First-principles data

- Sc3Pt2Sn3 in P-62m: r²SCAN principal component of the electric field gradient at the platinum site 13.5 ×10²¹ V/m², asymmetry parameter of the electric field gradient at Pt 0.00
- Sc4TiAu5 in P4/mmm: r2SCAN + SOC orbital contribution to the Ti magnetic moment with spins oriented along the c axis 0.071 Bohr magnetons
- Rb3LiMn2Cl9 in P-3m1: r²SCAN stiffness constant D in the magnon dispersion E = Dq² 142 meV Å², exchange stiffness constant 1.4 pJ/m
- monoclinic ZrO2 in P21/c, Ta on Zr's site, in the growth that favours it most: r2SCAN with HSE06 band edges energy of defect formation with the Fermi level at the gap centre -1.31 eV
- Zn3Te2Se in Cc: r2SCAN+rVV10 root-mean-square displacement of selenium atoms along a at 298 K 0.100 Å, b-axis RMS displacement of Se at 298 K 0.099 Å, root-mean-square displacement of selenium along the c axis at 298 K 0.099 Å
- BaZnAsF in P4/nmm, O substituting for F (O_{F}), defect formation energy minimized over growth conditions: r2SCAN with HSE06 band edges defect formation energy ΔH_D,q (q = 0, E_F = E_V) 0.67 eV, defect formation energy ΔH_D,q (q = -1, E_F = E_V) 0.70 eV
- NiPd4Au in Pmmm: r²SCAN mean Bader atomic volume of nickel 11.4 Å^3, mean Bader atomic volume of palladium 15.2 Å^3, mean Bader atomic volume of gold 17.1 Å^3
- SiC in P6_3mc, conduction electrons: HSE06 + SOC S at carrier concentration 1e+18 cm⁻³ and T = 300 K -488 uV/K, S at carrier concentration 1e+19 cm⁻³ and T = 300 K -292 uV/K, S at carrier concentration 1e+20 cm⁻³ and T = 300 K -121 uV/K, S at carrier concentration 1e+21 cm⁻³ and T = 300 K -32 uV/K
- Fe2PdPt8 in C2/m: r2SCAN + SOC magnetocrystalline anisotropy constant 1.21 MJ/m³, E_MCA 0.62 meV per magnetic atom, magnetic anisotropy field H_K 4.5 T, magnetic hardness parameter κ 1.81, theoretical maximum energy product 92 kJ/m³
- Pnma Bi2S3(100) on P4/nmm LaOF(100): r2SCAN+rVV10 with HSE06 band edges (remark: this method missed its lab check) ΔE_c (Bi2S3 relative to LaOF) -3.92 eV
- RbAuHfTe3 in P2_1/m: r2SCAN+rVV10 principal component of the electric field gradient at the gold site 3.87 ×10²¹ V/m², asymmetry parameter of the electric field gradient at Au 0.76
- SrCo2AsN in Cmcm: r2SCAN + SOC magnetocrystalline anisotropy constant 0.0025 MJ/m³, E_MCA 0.0006 meV per magnetic atom